First-principles data

[r2SCAN+rVV10] Pd3MgP16F48 in F-43m, no. 216: crystal density = 2.67 g/cm³, energy above the lowest-energy combination of other phases = 146 meV/atom, E_coh = 4.07 eV atom⁻¹, electronic density of states at the Fermi level N(EF) = 0.22 per eV per atom
[r2SCAN meta-GGA] Au3RhZr2 in P4mm, no. 99: crystal density = 13.37 g/cm³, energy above the lowest-energy combination of other phases = -15 meV/atom, E_coh = 5.23 eV atom⁻¹, electronic density of states at the Fermi level N(EF) = 0.52 per eV per atom
[r2SCAN meta-GGA] Ti18Si36As in Cm, no spin: crystal density = 4.09 g/cm³, E_coh = 5.08 eV atom⁻¹, electronic density of states at the Fermi level N(EF) = 0.314 per eV per atom
[r2SCAN meta-GGA] MoTi15 in P-6m2, no. 187: crystal density = 4.93 g/cm³, energy above the lowest-energy combination of other phases = 72 meV/atom, E_coh = 4.69 eV atom⁻¹, electronic density of states at the Fermi level N(EF) = 1.27 per eV per atom